Compound; Symmetry; Case; Method; Remark; Result
Al4Ga2La(100) slab; Cmmm; 8.5 Å slab; TM; doubtful: it includes the strain energy of another functional's geometry; surface energy σ 1.12 J/m2
CuBaAsS4; I-4; -; HSE06; -; ΔH_f -0.82 eV atom⁻¹
Pd4Sc3Mg2(10-10) slab; P-3m1; 7.9 Å slab; r²SCAN; -; density of states N(E) averaged over approximately E_F ± 0.2 eV 0.734 states/eV per atom
ZnPt2ScLa(100) slab; I-4m2; 8.1 Å slab; rev-vdW-DF2; -; work function 3.66 eV